When an ultrathin sheet of NbWS2Se2 (biaxial strain ε∥ = -0.75%) is calculated with RPBE (remark: doubtful), the electron work function is 5.64 eV.

We ran rev-vdW-DF2 on a sheet of GeBiGaTe4 (on the lattice of GeBiSbTe4) (remark: doubtful) and found that its electron work function is 4.82 eV.

We ran PBE on an ultrathin sheet of FeSe (biaxial strain ε∥ = -1.5%) (remark: doubtful) and found that its electron work function is 4.34 eV.

We ran PBEsol on an ultrathin sheet of TaWTe4 (biaxial strain ε∥ = -1%) and found that its electron work function is 4.88 eV.

We ran PBEsol on a sheet of SnTeSe (on the lattice of WTeSe) (remark: doubtful) and found that its electron work function is 4.43 eV.

We ran PBEsol on an ultrathin sheet of MoSe2 and found that its electron work function is 4.60 eV.

We ran rev-vdW-DF2 on an ultrathin sheet of GeSb2S4 (in-plane uniaxial ε = +2.4%, ⊥ shortest lattice translation) (remark: doubtful) and found that its electron work function is 5.32 eV.

We ran revPBE on an ultrathin sheet of Hf3VSe8 (biaxial strain ε∥ = -0.8%) (remark: doubtful) and found that its electron work function is 5.06 eV.

When a sheet of ZnIn2S4 (-3% uniaxial strain along a shortest lattice vector) is calculated with TPSS (remark: doubtful), the electron work function is 6.40 eV.

When a sheet of TaS2 is calculated with PBEsol, the electron work function is 5.09 eV.

We ran PBE on an ultrathin sheet of AlVSe4 and found that its electron work function is 5.41 eV.

We ran LDA on an ultrathin sheet of MoSnS2Se2 (remark: doubtful) and found that its electron work function is 5.65 eV.